Within r2SCAN, In3Hf2Mg (space group Cmmm, orthorhombic) is found to have an average imaginary part of the interband relative permittivity (800–2500 nm) of 24.
Mg7Ba3Ge4 (space group C2/m, monoclinic) was studied in r2SCAN, where its average imaginary part of the interband relative permittivity (800–2500 nm) equals 22.
Pd2AcBaP2 (space group P-3m1, trigonal) was studied in r2SCAN, where its average imaginary part of the interband relative permittivity (800–2500 nm) equals 9.9.
Sc3Ru2 (space group I4/mmm) was studied in r2SCAN, where its average imaginary part of the interband relative permittivity (800–2500 nm) equals 25.